Calculations on δ′-NbN (P63/mmc) with DFT (LDA) yield a mean density of states in a window of roughly ±0.4 eV centred on E_F of 0.217 states/eV per atom.

Calculations on a neutral vacancy on the Cu sublattice (V_Cu) (site 2 of 3) in monoclinic LaNi₆Cu₆ (C2/m, No. 12) (26-atom simulation cell) with BEEF-vdW yield a mean density of states in a window of roughly ±0.4 eV centred on E_F of 0.882 states/eV per atom.